Calculated properties

Q: What does r2SCAN give for a freestanding 0.89 nm (0001) film of Re in P6_3/mmc (4 atomic layers, 300 K, current along [11-20], by projection on atomic spheres)?
A: The share of the ballistic conductance (layer 1 from the top) is 31.3 % and the share of the ballistic conductance (layer 2 from the top) is 18.7 %.

Q: What does ωB97X-D3(BJ) give for the product complex of the gas-phase protolysis MgCp2 + HCl → MgCpCl + CpH (singlet)?
A: The H-C distance (bond that the reaction forms) is 1.10 Å and the H-C Mayer bond order (bond that the reaction forms) is 0.90.

Task: estimate the optB88-vdW//rev-vdW-DF2 result for Al(CH3)3I* → Al(CH3)3* + I* on Al/Cu-terminated η2-CuAl(001) (axes b < c < a) (remark: the same calculation in rev-vdW-DF2 missed its lab check; only an estimate, as no saddle converged).
Answer: activation barrier from the adsorbed reactant 0.36 eV

Q: What does r2SCAN give for an O atom (neighbours Zn at 1.95 Å (which has 4 O), Zn at 2.06 Å (4 O), In at 2.13 Å (5 O), In at 2.26 Å (4 O); 3.2 Å from the defect) at an O vacancy holding one H (charge 0; as H on metal; the missing O was bonded to 2 In and 1 Ga; nearest metals Ga at 2.0 Å, In at 2.3 Å, In at 2.9 Å, Ga at 3.0 Å and In at 3.5 Å) in amorphous InGaZnO4 of low density (5.24 g/cm³) (remark: not checked against measurements; a learned potential made the glass; it may ionize in a larger cell; this form is never the stable one in HSE06)?
A: The isotropic ¹⁷O hyperfine coupling is -105 MHz, the principal ¹⁷O hyperfine value (smallest in size) is -96.0 MHz, the principal ¹⁷O hyperfine value (middle in size) is -96.0 MHz and the principal ¹⁷O hyperfine value (largest in size) is -123 MHz.

Task: estimate the r2SCAN molecular dynamics result for the recoil ejection of HfCl from the surface of hydroxylated monoclinic HfO2(001), with 7.6 bridging OH per nm², then modified (OH replaced by Cl: 0.9 per nm²) (kick along the outward normal to the group HfCl as a whole with ligands that it shared with its neighbours, which has 5 Hf-O and 1 Cl-Hf bonds to the surface and whose Hf lies 1.80 Å below the highest atom, 1.06 nm² cell at 0 K, one trajectory after a recoil of 18.21 eV, the departing fragment being the kicked atoms with any ligands that hung on them, less any that have broken away) (remark: may be off, as the trajectory didn't conserve energy well).
Answer: force pulling the departing fragment back (at 13.3 fs) 5.90 eV/Å, force pulling the departing fragment back (at 26.8 fs) 5.62 eV/Å, force pulling the departing fragment back (at 41.8 fs) 5.61 eV/Å, force pulling the departing fragment back (at 59.8 fs) 5.54 eV/Å, force pulling the departing fragment back (at 80.8 fs) 6.14 eV/Å and force pulling the departing fragment back (at 107.8 fs) 1.56 eV/Å

Task: estimate the r2SCAN+rVV10 result for a cluster of 3 Ir atoms on the bare monoclinic ZrO2(-111) surface (lowest heaped or upright form).
Answer: shortest Ir-Ir distance within the cluster 2.31 Å, shortest distance to a surface O atom 2.07 Å, net Bader charge on the cluster -0.04 e, net Hirshfeld spin moment on the cluster 1.0 μB and adhesion energy against the free cluster frozen in this shape (positive if bound) 6.36 eV

Task: estimate the HSE06+D3(BJ) result for an O dangling bond (backed by one Al and one H) with F in place of the O near the interface of amorphous Al2O3 on monolayer WSe2 (1.9 Å into the amorphous Al2O3 from interface 2) (remark: one site in one model).
Answer: net spin moment (charge state 0) 0.00 μB, length of the F atom's shortest bond, to Al (charge state 0) 1.847 Å and intrinsic atomic orbital (IAO) charge of the F atom (charge state 0) -0.50 e

Task: estimate the harmonic transition-state theory on r2SCAN+rVV10//rev-vdW-DF2 result for the step HCOOH* → COOH* + H* on TMM-precovered Ru(0001) (2.9 TMM/nm²) (1.02 nm² cell, tmm: trimethylenemethane) (remark: the same calculation in rev-vdW-DF2 missed its lab check on clean surfaces' barriers; the barrier may be far too high, as the top wasn't joined to the reactant; any barrier to entering the layer is left out; no saddle, as the path falls straight to the products).
Answer: log10 of the reaction probability per collision from the gas (300 °C, if the layer doesn't block it) -1.8

Task: estimate the PBEsol on r2SCAN+rVV10 geometries result for anatase TiO2:Gd,Ta (1 Gd and 1 Ta at Ti sites, 16-formula-unit cell) (lowest arrangement found, stress-free, space group P1, the ideal anatase cell's axes a ≤ b) (remark: this method missed its lab check).
Answer: optical permittivity along a 6.37, optical permittivity along b 6.40 and optical permittivity along c 5.85

Q: What does rev-vdW-DF2 on r2SCAN+rVV10 geometries give for the reaction Al-O + NH3 → Al-NH2 + H-O of one molecule with one Al-O bond in LaAlO3 in the amorphous state (at one 1.79 Å bond picked as typical, with the attacked Al bonded to 4 O, and the leaving O to 2 Al and 1 La at angles of 93° and 126° to the bond) (remark: barely checked against measurements; a learned potential made the glass; other bonds change too; probably about 0.2 eV too low, to judge by coupled cluster on molecules; the search is unsure in glasses with a metal; the attacked bond doesn't fully break; includes a lasting rearrangement of the glass)?
A: The transition-state energy (relative to the free gas and the empty glass) is 2.28 eV.

Task: estimate the rev-vdW-DF2 result for Al(N(CH3)2)2(acac) adsorbed on Al/Cu-terminated θ-CuAl2(101) (acac: acetylacetonate).
Answer: zero-point energy change on adsorption 0.05 eV, net Bader charge on the adsorbate -0.37 e, work function change on adsorption (one adsorbate per 1.88 nm²) -1.28 eV and highest harmonic wavenumber of the adsorbate 3121 cm-1

Task: estimate the RPBE ΔSCF on r2SCAN+rVV10 geometries result for a surface Pt atom (bonded to H and 9 Pt; level with the adsorbate-free surface's top heavy atom; one of 4 alike) beside reacted SiH3(NiPr2) (split into C6H14NSi (on Pt) and 3 × H (on Pt)) on bare Pt(111) surface (coverage 0.94 per nm²) (remark: its lab check passed, but had no case like this; other products may be lower).
Answer: core-level Pt 4f7/2 binding energy (from the Fermi level, calibrated to one measured line) 70.84 eV and core-level Pt 4f7/2 binding-energy shift (relative to the substrate's own line) -0.22 eV

Q: What does transition-state theory on r2SCAN+rVV10 give for the etch step (*C)2(*CH)CH + HF(g) + HF(g) → (*C)2(*CH)CF + HF(g) + H2(g) (HF replacing H, with a second HF as the proton's relay) on C(100)-(2×1) diamond surface bearing two H per surface dimer, one on each atom (1.01 nm² cell) (remark: this method missed its lab check on barriers; the saddle may be that of another motion)?
A: The log10 of the rate constant of crossing the barrier in s⁻¹ (from the adsorbed state, 25 °C) is -36.6, the log10 of the rate constant of crossing the barrier in s⁻¹ (from the adsorbed state, 250 °C) is -15.3 and the log10 of the rate constant of crossing the barrier in s⁻¹ (from the adsorbed state, 600 °C) is -3.9.

Task: estimate the LDA result for a perovskite-type SrTiO3/SrHfO3 superlattice with (001) interfaces (3 and 1 cation planes in turn, stress-free, space group Pc, pseudocubic axes a ≤ b, single domain at 0 K and fixed strain) (remark: the same calculation in r2SCAN+rVV10 missed its lab check; functionals disagree on how polar it is; the cell is polar, so this may be a frozen ferroelectric's response; omits the quantum motion that keeps real SrTiO3 non-polar).
Answer: mean static permittivity 178, static permittivity normal to the layers 88.0, static permittivity along a 223, static permittivity along b 223 and static permittivity along c 88.0

Task: estimate the optB86b-vdW on r2SCAN geometries result for dissolved Ti in Ni3Si in Pm-3m (rich limits set by the pure elements or spontaneous vacancies, ignoring other compounds) (remark: the same calculation in r2SCAN missed its lab check; this route is in doubt).
Answer: equilibrium activation energy of diffusion by Ni vacancies, from its most stable site (Ni-rich) 4.06 eV and equilibrium activation energy of diffusion by Ni vacancies, from its most stable site (Si-rich) 1.81 eV

Task: estimate the PBEsol result for the band of the umbrella of GeH3 bonded to Si (mixed with the umbrella of GeH3 bonded to Ge; one mode per cell) at the reacting site after the step Ge2H6(g) → GeH3* + GeH3* (at two bonded surface atoms (bare Si and bare Ge)) on otherwise H-saturated Si(110) surface (1.3 nm² cell) (remark: not checked against measurements; the product may have lower forms; rough, from few k-points).
Answer: infrared intensity (per cell, summed over both in-plane directions) 11 km/mol